Computed values

We ran r2SCAN ΔSCF on a Zn atom (neighbours O at 1.90, 1.91, 1.97 and 1.98 Å; nearest metal Zn at 2.91 Å) in amorphous InGaZnO4 of low density (4.75 g/cm³) (defect-free, quenched sample 4) (remark: not checked against measurements; a learned potential made the glass) and found that its Zn 2p XPS binding energy shift vs. the mean over Zn atoms in the defect-free film is -0.62 eV.